compound & case & functional & remark & initial-state Ga 1s binding-energy shift (relative to its element's mean in the defect-free film) [eV] & initial-state Ga 1s binding-energy shift (relative to the same atom without the defect) [eV] \\
\hline
underdense amorphous InGaZnO$_{4}$ of density 5.53 g/cm³ & Ga atom (bonded to 5 O; 3.73 Å from the defect) at an O vacancy (charge 0; the missing O was bonded to 1 Ga and 3 Zn; nearest metals Zn at 1.7 Å, Ga at 1.8 Å, Zn at 2.2 Å, Zn at 3.3 Å and Zn at 3.5 Å) & DFT (r2SCAN) & not checked against measurements; a learned potential made the glass; with the core hole its sign may differ & -0.46 & -0.11 \\